Computed values

Formula, Symmetry, Case, Method, Direction-averaged surface stress (tensile positive) [N/m]
Ta₅S₈(0001) slab, #194, "outermost layer half a layer of Ta, subsurface 4 S", r²SCAN, -0.2